1. FeSnSe2O6 in P1: r²SCAN+U+rVV10 ΔEf -1.09 eV/atom
2. Cr2NiIn in C2/m: DFT-r2SCAN magnetic moment 0.01 μB per atom
3. Zr2IrSn in P2_1/m: DFT-r2SCAN ΔEf -0.76 eV/atom
4. Cu3FeGaRh3O9 in P3m1: r²SCAN+U shear modulus 51 GPa, Young's modulus 140 GPa
5. NdInVN3 in P2_1/c: DFT-r2SCAN volume per atom 14.8 Å3/atom
6. Pd3C2 in Immm: DFT-r2SCAN volume per atom 12.5 Å3/atom
7. ZrSnSiO6 in P-31c: r²SCAN+rVV10 volume per atom 10.5 Å3/atom
8. ZrNbWN5 in P21: DFT-r2SCAN ΔEf -1.06 eV/atom
9. Co2FeRuS5 in P2_1: r²SCAN+rVV10 volume per atom 14.5 Å3/atom
10. CaFe8As24 in Pm-3, no spin: DFT-r2SCAN ΔEf -0.13 eV/atom
11. Mn2CoRu5 in Pmm2: DFT-r2SCAN (remark: the magnetic order is undecided) magnetic moment 0.00 μB per atom
12. LBO (LiB3O5): DD-RSH-CAM theoretical energy band gap 11.06 eV [measured: band gap = 7.78 eV (298 K, direct)]